Computed values

HfZrVTe6 (Cm), no spin by r²SCAN+D3(BJ) → lattice constant a 15.10 Å, lattice constant b 3.835 Å, lattice constant c 9.483 Å, density 6.966 g/cm³, mean distance to the nearest neighbour 2.792 Å
ordered LiMg₀.₅Cd₀.₅As (P4̄m2) by DFT-HSE06 → volume 20.0 Å³/atom
ordered Mg₀.₂₅Zn₀.₇₅Te (P3m1) by DFT-PBEsol (remark: without LO-TO splitting) → highest zone-center phonon frequency 282 cm-1
NiYO₂ (P4/mmm), on the lattice of LaNiO2 by DFT-HSE06 (remark: doubtful) → bulk modulus 97 GPa